Crystal  Space group  Functional  Result  lab value
scandium orthotantalate  I41/a  DFT (PBE)  D_calc 7.18 g/cm3; decomposition energy (negative if stable) 72 meV/atom; cohesive energy 7.24 eV/atom  -
W2CCl2  R-3m  r2SCAN+rVV10  D_calc 9.00 g/cm3; decomposition energy (negative if stable) 310 meV/atom; cohesive energy 5.77 eV/atom  -
gamma-diindium trisulfide  P-3m1  r2SCAN meta-GGA  D_calc 4.58 g/cm3; decomposition energy (negative if stable) 42 meV/atom; cohesive energy 3.46 eV/atom  density 4.8 g/cm³ (γ, layered, stabilised with Sb); In2S3 (I41/amd): cohesive energy 3.45 eV per atom (heats of formation)
CoTh2Si3  P6/mmm  r2SCAN meta-GGA  D_calc 8.51 g/cm3; decomposition energy (negative if stable) -36 meV/atom; cohesive energy 5.89 eV/atom; electronic DOS g(E_F) 0.30 per eV per atom  -
BaNiB2O6  R-3  r2SCAN+U  D_calc 4.51 g/cm3; decomposition energy (negative if stable) 107 meV/atom  -
PI4Cl3  P21/m  r2SCAN+D4  D_calc 3.03 g/cm3  -
Ba3Mo2O5I2  I4/mmm  r2SCAN meta-GGA  D_calc 6.12 g/cm3; decomposition energy (negative if stable) 203 meV/atom; cohesive energy 5.07 eV/atom  -
UCoAs2  P4/nmm  r2SCAN meta-GGA  D_calc 10.23 g/cm3; decomposition energy (negative if stable) -2 meV/atom; cohesive energy 4.70 eV/atom; electronic DOS g(E_F) 0.56 per eV per atom  -
dipotassium hexachlorotungstate  I4/m  r2SCAN+rVV10  D_calc 3.39 g/cm3; decomposition energy (negative if stable) -31 meV/atom; cohesive energy 3.71 eV/atom  -
Pt3MnSi  P4/nmm  r2SCAN meta-GGA  D_calc 14.64 g/cm3; decomposition energy (negative if stable) 16 meV/atom; cohesive energy 5.74 eV/atom; electronic DOS g(E_F) 0.25 per eV per atom  -
AlCrVO7  P1  r2SCAN+U  D_calc 2.26 g/cm3; decomposition energy (negative if stable) 65 meV/atom  -
ordered TiSe0.5S1.5  Cm  r2SCAN+rVV10  D_calc 3.74 g/cm3; decomposition energy (negative if stable) 2 meV/atom; cohesive energy 5.09 eV/atom  -
ZrCu2Na2S4  C2/m  r2SCAN+rVV10  D_calc 3.98 g/cm3; cohesive energy 4.43 eV/atom  -
ScPdO2  P63/mmc  r2SCAN meta-GGA  D_calc 5.83 g/cm3; decomposition energy (negative if stable) 123 meV/atom; cohesive energy 5.89 eV/atom; electronic DOS g(E_F) 0.14 per eV per atom  -
Co7Ga6Ge2  R-3m  r2SCAN meta-GGA  D_calc 8.82 g/cm3; decomposition energy (negative if stable) 39 meV/atom; cohesive energy 3.99 eV/atom; electronic DOS g(E_F) 0.33 per eV per atom  -
chromium(III) nitride  P63/mmc  r2SCAN meta-GGA  D_calc 6.20 g/cm3; decomposition energy (negative if stable) 22 meV/atom; cohesive energy 4.98 eV/atom  CrN (NaCl type, Fm-3m): density 6.1 g/cm³ (X-ray density, X-ray powder diffraction), cohesive energy 5.14 eV per atom
Pb3Lu  I4/mmm  r2SCAN meta-GGA  D_calc 11.67 g/cm3; decomposition energy (negative if stable) 55 meV/atom; cohesive energy 3.40 eV/atom; electronic DOS g(E_F) 0.61 per eV per atom  -
FeCo6Li13O20  Cm  r2SCAN+U  D_calc 4.28 g/cm3  -
GaCo3Fe  R3m  r2SCAN meta-GGA  D_calc 8.70 g/cm3; decomposition energy (negative if stable) 59 meV/atom; cohesive energy 4.48 eV/atom; electronic DOS g(E_F) 0.59 per eV per atom  -
Sn2Cu2La  P4/nmm  r2SCAN meta-GGA  D_calc 7.78 g/cm3; decomposition energy (negative if stable) -22 meV/atom; cohesive energy 4.15 eV/atom; electronic DOS g(E_F) 0.36 per eV per atom  -
RePdF6  R-3  r2SCAN meta-GGA  D_calc 6.19 g/cm3; cohesive energy 4.12 eV/atom  -
manganous chloride  Pbcn  r2SCAN+U  D_calc 3.13 g/cm3; decomposition energy (negative if stable) 17 meV/atom  MnCl2 (R-3m): density 2.98 g/cm³ (given as specific gravity)
CrHSeS  Imma  DFT (PBE)  D_calc 3.96 g/cm3; decomposition energy (negative if stable) 48 meV/atom; cohesive energy 3.41 eV/atom  -
BaYFe4O8  P1  r2SCAN+U  D_calc 4.91 g/cm3; decomposition energy (negative if stable) 34 meV/atom  -